First-principles data

Q: What does r2SCAN give for Ag2MgSiSe3S (No. 7)?
A: The electronic dielectric permittivity ε_el (r2SCAN meta-GGA) is 5.78.

Task: estimate the r2SCAN result for Cu2CdSiSe4 (I-42m).
Answer: electronic dielectric permittivity ε_el (r2SCAN meta-GGA) 8.51